DFT results

Task: estimate the TASK result for W on Ga's site with added H near the interface of amorphous Al2O3 on β-Ga2O3(-201) (0.3 Å into the β-Ga2O3 from interface 1) (remark: one site in one model; one charge is only metastable; includes a wider rearrangement of the stack; not checked against measurements).
Answer: ε(0/-1) above the β-Ga2O3 valence band maximum 4.35 eV